Calculated properties

compound & symmetry & functional & remark & enthalpy of formation [eV atom⁻¹] \\
\hline
Rb2Mg2SbBi & P4mm & PET-OMat-S (machine-learned potential) & - & -0.5 \\
tetragonal Pd₂Nb & I4/mmm, #139 & PET-OMAD-S (machine-learned potential) & - & -0.4 \\
Au3PSe4 & Pmn21 & PET-MAD-S 1.6 (machine-learned potential) & - & 0.0 \\
tetragonal Ag₂BaSi₂ & I4/mmm, #139 & r2SCAN meta-GGA & - & -0.3 \\
tetragonal Ga₃InP₂As₂ & P4̄m2, #115 & r²SCAN+rVV10 & doubtful: it includes the strain energy of another functional's geometry & -0.4 \\
cubic HgKRbTe & F4̄3m, #216 & rMS-RPBEl & - & -0.8 \\
tetragonal AgSnSb & P4/nmm, #129 & PET-OMat-S (machine-learned potential) & - & 0.1 \\
LaCu2Zn2B & P4/mmm & AM05 & - & -0.1 \\
rhombohedral SnAuAg & R3̄m, #166 & AM05 & - & 0.0 \\
rhombohedral In₂Ga₃P₃Bi₂ & R3m, #160 & DFT (PBEsol) & - & -0.1 \\
tetragonal In₂Mg₆Sr & P4/mmm, #123 & HSE06 hybrid DFT & - & -0.2 \\
monoclinic In₂ScCu₃O₆ & C2/m, #12 & DFT (PBEsol) & doubtful: it relaxed to a cell whose proportions differ from the given one's by over 8% & -1.6 \\
AlGaAs2O8 & I-4m2 & DFT-LDA & doubtful: it includes the strain energy of another functional's geometry & -1.9 \\
cubic AlCu₂Ir & F4̄3m, #216 & DFT-LDA & doubtful: it includes the strain energy of another functional's geometry & -0.3 \\
tetragonal Ga₂CuPd & P4/mmm, #123 & DFT (PBEsol) & - & -0.3 \\
Ti3TaIn2C2 & P3m1 & DFT-LDA & - & -0.7 \\